Computed values

## PbSi3C2Ge2 [#8]
MS2 results
electronic DOS in a window of about ±0.2 eV centered on the Fermi energy: 0.248 states/eV per atom

## Ni2PtCoSi4 [#6], -0.8% axial strain in the [100] direction
DFT-PBEsol results
electronic DOS in a window of about ±0.2 eV centered on the Fermi energy: 0.278 states/eV per atom
E_strain: 0.270 meV/atom
stress along the uniaxial loading direction (positive for tension): -1.185 GPa

## δ′-NbN [P63/mmc], +2% uniaxial strain along [0001], other dimensions held
DFT (LDA) results
electronic DOS in a window of about ±0.2 eV centered on the Fermi energy: 0.194 states/eV per atom
average v_F: 4.547 10⁵ m/s
E_strain: 8.342 meV/atom
stress along the uniaxial loading direction (positive for tension): 13.26 GPa

## NbTiSr2O6 [#123], -2.4% (110) biaxial strain
DFT-PBEsol results
electronic DOS in a window of about ±0.2 eV centered on the Fermi energy: 0.183 states/eV per atom
E_strain: 16.67 meV/atom
average in-plane stress (tensile positive): -9.104 GPa

## tetragonal perovskite SRO [#140], -3% (001) biaxial strain
DFT (LDA) results
electronic DOS in a window of about ±0.2 eV centered on the Fermi energy: 0.740 states/eV per atom
spin polarization P close to the Fermi level: -7.82 %
highest spin magnetic moment among all atomic sites: 0.632 μB
measured: unstrained SrRuO3 (perovskite, Pnma): ordered moment 1.4 μB (for Ru, neutron diffraction)

## Cr3TiO6 [#146]
LDA+U results
remark: doubtful
electronic DOS in a window of about ±0.2 eV centered on the Fermi energy: 0.450 states/eV per atom
spin polarization P close to the Fermi level: -68.27 %
highest spin magnetic moment among all atomic sites: 3.188 μB

## NbTiBa2S6 [#164]
DFT-PBEsol results
electronic DOS in a window of about ±0.2 eV centered on the Fermi energy: 0.111 states/eV per atom

## Al3Ni5 [#65], -3% (001) biaxial strain
DFT (LDA) results
remark: doubtful: the k-mesh, or the interpolation on it, may be too coarse
electronic DOS in a window of about ±0.2 eV centered on the Fermi energy: 0.470 states/eV per atom

## ordered VS0.5Se1.5 [#156]
r²SCAN+rVV10 results
electronic DOS in a window of about ±0.2 eV centered on the Fermi energy: 0.141 states/eV per atom
spin polarization P close to the Fermi level: -33.47 %
highest spin magnetic moment among all atomic sites: 1.066 μB

## WNbGeSi3 [#38], +3.6% biaxial strain parallel to (100), zero out-of-plane strain
DFT-PBE results
electronic DOS in a window of about ±0.2 eV centered on the Fermi energy: 0.294 states/eV per atom
E_strain: 51.88 meV/atom
average in-plane stress (tensile positive): 14.16 GPa

## NiCo2Ru3 [#164]
revPBE results
electronic DOS in a window of about ±0.2 eV centered on the Fermi energy: 1.288 states/eV per atom
spin polarization P close to the Fermi level: -5.69 %
highest spin magnetic moment among all atomic sites: 1.035 μB

## TaMo2CrN4 [P3m1], at 3 GPa
DFT (LDA) results
remark: doubtful
electronic DOS in a window of about ±0.2 eV centered on the Fermi energy: 0.381 states/eV per atom